Simulation summary

Compound	Symmetry	Functional	Energy of formation [eV per atom]
Ba<sub>3</sub>Pd<sub>2</sub>PtMn<sub>3</sub>Ga<sub>3</sub>	Cm, monoclinic	r2SCAN	-0.52